Calculated properties

Compound & Space group & Method & Calculated smallest direct band-gap energy E_g,dir [eV] & Calculated band gap including spin-orbit coupling [eV] \\
\hline
BaTiSi3O9 & P-6c2 & HSE & 5.11 & 5.08 \\